DFT results

r2SCAN run on Ga2InAu2 (space group #194) finished: calculated bandgap energy = 0.00 eV
r²SCAN+rVV10 run on BaSr2Au (space group Cmcm) finished: Vzz(Ba) = -7.02 ×10²¹ V/m², electric field gradient asymmetry η at the barium nucleus = 0.57, abs(CQ) for Ba = 40.0 MHz, highest Ba NQR frequency = 21.1 MHz, Vzz(Sr) = 1.58 ×10²¹ V/m², electric field gradient asymmetry η at the strontium nucleus = 0.17
r2SCAN run on CaB2S3O13 (space group #11) finished: abs(CQ) for B = 0.744 MHz, highest B NQR frequency = 0.373 MHz
r2SCAN run on InTi2C (space group #166) finished: Ti 3d partial density of states at the Fermi level per eV per Ti atom = 0.52, In 5s partial density of states at the Fermi level per eV per In atom = 0.026, In 5p partial density of states at the Fermi level per eV per In atom = 0.15, C 2p partial density of states at the Fermi level per eV per C atom = 0.031
r2SCAN run on Bi2AgZr6 (space group #189) finished: CIELAB lightness L* = 77, color coordinate a* = 0.00, b* coordinate in CIELAB colour space = 5, metric chroma C*ab = 5
r²SCAN+rVV10 run on HgIn2ZrBr6 (space group R3) finished: m*_DOS (electrons) = 12 m_e, effective density of states for electrons at T = 300 K = 1.1e+21 per cm³, energy separation between the two lowest conduction bands = 0.00 eV, mh* = 3.2 m_e, mdh* = 3.9 m_e, valence band effective density of states Nv at 300 K = 2e+20 per cm³
r2SCAN run on NaSr2PuO6 (space group P21/c) finished: volume per atom = 14.7 Å^3/atom
r2SCAN run on ZnRh3Sr3 (space group #63) finished: mean Bader effective charge QB of Sr = 1.26 e, mean Bader effective charge QB of Rh = -1.23 e, mean Bader effective charge QB of Zn = -0.09 e
r2SCAN run on Al2Au4Ag5 (space group #10) finished: imaginary dielectric function ε2 (interband only) at 3 eV = 7.0, imaginary dielectric function ε2 (interband only) at 5 eV = 3.7
r2SCAN run on Rh7La3Sb4 (space group #12) finished: electron occupation of the 5d subshell per lanthanum atom = 2.2, EF-referenced center of mass of the occupied La 5d partial DOS = -2.79 eV, electron occupation of the 4f subshell per lanthanum atom = 0.2, EF-referenced center of mass of the occupied La 4f partial DOS = -1.93 eV, electron occupation of the 4d subshell per rhodium atom = 8.4, EF-referenced center of mass of the occupied Rh 4d partial DOS = -2.36 eV
r²SCAN shifted to the HSE06 gap run on Ta2Sr4O9 (space group #14) finished: static index of refraction (electronic only) = 1.95, high-frequency dielectric constant = 3.79, refractive index at 589 nm = 1.98, Δn(λ → ∞) = 0.033, optical birefringence at 589 nm = 0.035, Abbe number (νd) = 38
r2SCAN run on LiFr2AsO4 (space group #36) finished: r2SCAN band gap without spin-orbit coupling = 4.25 eV
r2SCAN run on Ni2MgY3 (space group #123) finished: Re(ε) at 633 nm = -1.1, absorptive part ε2 of the complex permittivity for 633 nm light = 12
r2SCAN run on Ag2Na4AsP (space group #38) finished: shortest Ag–P bond length = 2.44 angstrom, shortest Ag–As bond length = 2.54 angstrom, shortest Na–As bond length = 3.00 angstrom, shortest Na–P bond length = 3.00 angstrom
HSE06 run on Os2NaK3O8 (space group #164) finished: largest magnitude of the magnetisation integrated over one Os-centred atomic sphere = 0.69 μ_B, largest magnitude of the magnetisation integrated over one O-centred atomic sphere = 0.18 μ_B
r2SCAN run on ZnRu2W (space group #123) (remark: metallic, and in good metals electrons carry most of the heat) finished: B/G ratio = 2.58, P-wave velocity VP = 5.34 km s⁻¹, transverse sound velocity = 2.70 km s⁻¹, average acoustic velocity = 3.03 km s⁻¹, Debye temp. = 373 K, minimum phonon thermal conductivity = 1.0 W/(m K)